{"compound": "TiSnO4", "space_group": "I4_1md", "method": "r2SCAN", "ΔE_f [eV/atom]": -2.55}